DFT results

## BiInSn2Te5 (space group Cmc2_1)
r2SCAN+rVV10 results
me*: 0.35 m₀

## Na2TlReCl8 (space group P2/m)
r2SCAN+rVV10 results
me*: 0.47 m₀